First-principles data

Calculations on Ba(IO3)2 (C2/c) (gap: HSE06, wavelength: 589, thickness: 500) with r²SCAN+rVV10 with independent particles and HSE06's gap, at 589 nm yield a n at 589 nm (for ħω < direct E_g) of 1.95 and an optical birefringence at λ = 589 nm (provided ħω is below the direct bandgap) of 0.141. Calculations on LiCaBr3Cl2 (Pnma) (gap: HSE06, wavelength: 589, thickness: 500) with r²SCAN with independent particles and HSE06's gap, at 589 nm yield a n at 589 nm (for ħω < direct E_g) of 2.38 and an optical birefringence at λ = 589 nm (provided ħω is below the direct bandgap) of 1.631. With r²SCAN with independent particles and HSE06's gap, at 589 nm, we obtain for CdI2-type SiS2 (#164) (gap: HSE06, wavelength: 589, thickness: 500) a n at 589 nm (for ħω < direct E_g) of 2.74 and an optical birefringence at λ = 589 nm (provided ħω is below the direct bandgap) of 0.249. Calculations on TlInGaI3 (#11) (gap: HSE06, wavelength: 589, thickness: 500) with r²SCAN with independent particles and HSE06's gap, at 589 nm yield a n at 589 nm (for ħω < direct E_g) of 3.22 and an optical birefringence at λ = 589 nm (provided ħω is below the direct bandgap) of 0.258. Calculations on PbZrO3 (R3c) (gap: G0W0, wavelength: 589, thickness: 500) with r²SCAN+rVV10 with independent particles and G0W0's gap, at 589 nm yield a n at 589 nm (for ħω < direct E_g) of 2.34 and an optical birefringence at λ = 589 nm (provided ħω is below the direct bandgap) of 0.032. With r²SCAN with independent particles and HSE06's gap, at 589 nm, we obtain for ThSiO4 (#88) (gap: HSE06, wavelength: 589, thickness: 500) a n at 589 nm (for ħω < direct E_g) of 1.90 and an optical birefringence at λ = 589 nm (provided ħω is below the direct bandgap) of 0.017. Calculations on MoB2O6 (#5) (gap: HSE06, wavelength: 589, thickness: 500) with r²SCAN with independent particles and HSE06's gap, at 589 nm yield a n at 589 nm (for ħω < direct E_g) of 1.71 and an optical birefringence at λ = 589 nm (provided ħω is below the direct bandgap) of 0.042. With r²SCAN with independent particles and HSE06's gap, at 589 nm, we obtain for B6O7N5H11 (#4) (gap: HSE06, wavelength: 589, thickness: 500) a n at 589 nm (for ħω < direct E_g) of 1.60 and an optical birefringence at λ = 589 nm (provided ħω is below the direct bandgap) of 0.221. With r²SCAN with independent particles and HSE06's gap, at 589 nm, we obtain for SrTa2Si4O14 (#8) (gap: HSE06, wavelength: 589, thickness: 500) a n at 589 nm (for ħω < direct E_g) of 1.74 and an optical birefringence at λ = 589 nm (provided ħω is below the direct bandgap) of 0.096. With r²SCAN with independent particles and r²SCANh's gap, at 589 nm, we obtain for CaTi2O5 (Pbam) (gap: own, wavelength: 589, thickness: 500) a n at 589 nm (for ħω < direct E_g) of 2.22 and an optical birefringence at λ = 589 nm (provided ħω is below the direct bandgap) of 0.199. Calculations on KB3S5 (#5) (gap: HSE06, wavelength: 589, thickness: 500) with r²SCAN with independent particles and HSE06's gap, at 589 nm yield a n at 589 nm (for ħω < direct E_g) of 2.19 and an optical birefringence at λ = 589 nm (provided ħω is below the direct bandgap) of 0.501. With r²SCAN with independent particles and HSE06's gap, at 589 nm, we obtain for LaTiO2N (#24) (gap: HSE06, wavelength: 589, thickness: 500) a n at 589 nm (for ħω < direct E_g) of 2.94 and an optical birefringence at λ = 589 nm (provided ħω is below the direct bandgap) of 0.722. With r²SCAN with independent particles and HSE06's gap, at 589 nm, we obtain for LiBO2 (#57) (gap: HSE06, wavelength: 589, thickness: 500) a n at 589 nm (for ħω < direct E_g) of 1.60 and an optical birefringence at λ = 589 nm (provided ħω is below the direct bandgap) of 0.099. Calculations on Hg5S4O14 (#5) (gap: HSE06, wavelength: 589, thickness: 500) with r²SCAN with independent particles and HSE06's gap, at 589 nm yield a n at 589 nm (for ħω < direct E_g) of 2.06 and an optical birefringence at λ = 589 nm (provided ħω is below the direct bandgap) of 0.666. With r²SCAN with independent particles and r²SCANh's gap, at 589 nm, we obtain for CaO2 (#139) (gap: own, wavelength: 589, thickness: 500) a n at 589 nm (for ħω < direct E_g) of 1.81 and an optical birefringence at λ = 589 nm (provided ħω is below the direct bandgap) of 0.167. Calculations on LaBiTc2O10 (#7) (gap: HSE06, wavelength: 589, thickness: 500) with r²SCAN with independent particles and HSE06's gap, at 589 nm yield a n at 589 nm (for ħω < direct E_g) of 2.25 and an optical birefringence at λ = 589 nm (provided ħω is below the direct bandgap) of 0.029. Calculations on SiO2 (#12) (gap: HSE06, wavelength: 589, thickness: 500) with r²SCAN with independent particles and HSE06's gap, at 589 nm yield a n at 589 nm (for ħω < direct E_g) of 1.56 and an optical birefringence at λ = 589 nm (provided ħω is below the direct bandgap) of 0.078. With r²SCAN with independent particles and HSE06's gap, at 589 nm, we obtain for Zn4Sn2SeS3Cl8 (#13) (gap: HSE06, wavelength: 589, thickness: 500) a n at 589 nm (for ħω < direct E_g) of 2.04 and an optical birefringence at λ = 589 nm (provided ħω is below the direct bandgap) of 0.023. With r²SCAN with independent particles and HSE06's gap, at 589 nm, we obtain for Ba4Mg2B3C9O15N9 (#146) (gap: HSE06, wavelength: 589, thickness: 500) a n at 589 nm (for ħω < direct E_g) of 1.83 and an optical birefringence at λ = 589 nm (provided ħω is below the direct bandgap) of 0.285. With r²SCAN with independent particles and G0W0's gap, at 589 nm, we obtain for LiLuMg12Se13S (#156) (gap: G0W0, wavelength: 589, thickness: 500) a n at 589 nm (for ħω < direct E_g) of 2.38 and an optical birefringence at λ = 589 nm (provided ħω is below the direct bandgap) of 0.020. Calculations on AlSbO4 (#35) (gap: G0W0, wavelength: 589, thickness: 500) with r²SCAN with independent particles and G0W0's gap, at 589 nm yield a n at 589 nm (for ħω < direct E_g) of 1.86 and an optical birefringence at λ = 589 nm (provided ħω is below the direct bandgap) of 0.081. With r²SCAN with independent particles and HSE06's gap, at 589 nm, we obtain for RbSc2TaO6 (#148) (gap: HSE06, wavelength: 589, thickness: 500) a n at 589 nm (for ħω < direct E_g) of 1.80 and an optical birefringence at λ = 589 nm (provided ħω is below the direct bandgap) of 0.176.